DFT results

[r²SCAN] Co3PtPd2O6, film, in (100) orientation,, around 13 Å in thickness, indices relative to the ordered structure's axes, outermost O exchanged for S: calculated Eg = 0.00 eV